Q: What does r²SCAN give for a neutral Mo vacancy in WMo2Si6 in C222 (36-atom cell)?
A: The mean outward displacement of first-shell atoms from the defect site is -0.070 Å and the largest host-atom relaxation distance is 0.111 Å.

Task: estimate the r²SCAN result for Sn_Ge^0 (next to 4 Si) in SnGe5Si2 in #156 (simulation box of 32 atoms).
Answer: mean outward displacement of first-shell atoms from the defect site 0.113 Å and largest host-atom relaxation distance 0.136 Å

Q: What does r²SCAN give for a neutral Ru vacancy in ThRu3B2 in P6/mmm (36-atom cell)?
A: The mean outward displacement of first-shell atoms from the defect site is 0.006 Å and the largest host-atom relaxation distance is 0.267 Å.

Q: What does GGA-PBEsol give for a neutral Cu vacancy in delafossite LaCuO2 in R-3m (32-atom cell)?
A: The mean outward displacement of first-shell atoms from the defect site is 0.194 Å and the largest host-atom relaxation distance is 0.194 Å.

Q: What does r²SCAN give for a neutral Zn vacancy in Mg4ZnO5 in R-3m (40-atom cell)?
A: The mean outward displacement of first-shell atoms from the defect site is 0.076 Å and the largest host-atom relaxation distance is 0.100 Å.

Task: estimate the PBE+D3(BJ) result for Se_S^0 (site 4 of 5) in WMo3S5Se3 in #8 (simulation box of 24 atoms).
Answer: mean outward displacement of first-shell atoms from the defect site 0.025 Å and largest host-atom relaxation distance 0.027 Å

Q: What does LDA give for v_O^0 (next to 1 Mo and 1 Re) in Re3MoO12 in #229 (simulation box of 32 atoms)?
A: The mean outward displacement of first-shell atoms from the defect site is 0.079 Å and the largest host-atom relaxation distance is 0.088 Å.

Q: What does GGA-PBE give for a neutral N vacancy in zinc-blende GaN in F-43m (32-atom cell)?
A: The mean outward displacement of first-shell atoms from the defect site is -0.037 Å and the largest host-atom relaxation distance is 0.037 Å.

Q: What does GGA-PBE give for Ti_Ba^0 in Ba2SnTiO6 in #225 (simulation box of 30 atoms)?
A: The mean outward displacement of first-shell atoms from the defect site is -0.043 Å and the largest host-atom relaxation distance is 0.611 Å.

Task: estimate the GGA-PBE result for v_Li^0 (site 1 of 2) in beta-Li3PO4 (simulation box of 32 atoms).
Answer: mean outward displacement of first-shell atoms from the defect site 0.171 Å and largest host-atom relaxation distance 0.203 Å

Q: What does GGA-PBE give for v_Cd^0 in spinel CdAl2Se4 (simulation box of 28 atoms)?
A: The mean outward displacement of first-shell atoms from the defect site is -0.049 Å and the largest host-atom relaxation distance is 0.075 Å.

Q: What does r²SCAN give for a neutral Al vacancy (site 3 of 3) in NbWAl6 in Cmmm (32-atom cell)?
A: The mean outward displacement of first-shell atoms from the defect site is -0.035 Å and the largest host-atom relaxation distance is 0.074 Å.

Q: What does GGA-PBE give for v_Te^0 (site 3 of 8) in SnGeSb4Te8 in #1 (simulation box of 28 atoms)?
A: The mean outward displacement of first-shell atoms from the defect site is -0.018 Å and the largest host-atom relaxation distance is 0.592 Å.

Task: estimate the GGA-PBE result for v_Ag^0 in AgGa2 in #123 (simulation box of 24 atoms).
Answer: mean outward displacement of first-shell atoms from the defect site -0.103 Å and largest host-atom relaxation distance 0.155 Å

Q: What does GGA-PBEsol give for v_Ga^0 (site 2 of 3) in Ga3AlAsSb3 in #160 (32-atom supercell, -1.5% in-plane biaxial strain, (0001)-oriented in the ordered crystal's frame)?
A: The mean outward displacement of first-shell atoms from the defect site is -0.377 Å and the largest host-atom relaxation distance is 0.377 Å.

Task: estimate the GGA-PBE result for a neutral C vacancy (site 2 of 2) in 4H-SiC in P63mc (under -0.75% of biaxial strain in the (0001) plane, 32-atom cell).
Answer: mean outward displacement of first-shell atoms from the defect site -0.004 Å and largest host-atom relaxation distance 0.070 Å